DFT results

DFT-PBEsol predicts that MgHgZn3Se5 (No. 160) has a volume of 24.3 Å³ per atom. SOGGA predicts that BeHg3S4 (No. 215) has an energy of formation of -0.34 eV per atom.